| Formula | Case | Functional | Remark | Transition-state energy relative to the separated reactants [eV] | Transition-state energy relative to the adsorbed state [eV] | ΔETS, inhibited minus uninhibited surface, each at its best site [eV] |
|---|---|---|---|---|---|---|
| amorphous SiO2 after drying, with exposed, strained Si and a free OH coverage of 1.4 per nm² | reaction HfCl4 → HfCl3* + Cl* at a full inhibitor layer of aniline (bound by aniline → C6H6N* + H*; 1.4 per nm²), lateral cell area: 1.45 nm² | optB88-vdW//r²SCAN+rVV10 | not checked against measurements; an unconfirmed saddle; one patch of a glass that a learned potential made; the slab has a lower form | 0.01 | 1.19 | 0.87 |